Computed values

Cs2Rb2P2O7 [C2/m, monoclinic] | r²SCAN | electron effective mass for density of states calculations 0.44 m₀ | effective density of states for electrons at T = 300 K 7.4e+18 cm⁻³ | energy separation to the next conduction band 0.99 eV | m_h 12 m₀ | valence-band density-of-states effective mass 12 m₀ | N_V (300 K) 1.1e+21 cm⁻³